Computed values

crystal; case; method; remark; Ta-N bond length (min) [Å]; largest bonded Ta–N distance [Å]; r(Ta_surf–F_ads) [Å]
clean (100) facet of the cubic polymorph of TaN (distorted structure); "surface Ta atom (bonded to 5 N, and to F of the adsorbate; 0.5 Å below the adsorbate-free surface's top heavy atom; one of 3 alike) beside reacted ClF3 (split into Cl (on Ta) and 3 × F (on Ta)), areal coverage of 0.65 per square nanometer"; r2SCAN+rVV10; "the thin slab distorts; the surface is metastable, as it has a lower form; other products may be lower"; 2.19; 2.32; 1.90